Sc₃Au₂Al₃ [No. 189] was studied in r2SCAN meta-GGA, where its cell volume per atom equals 19.3 Å3/atom.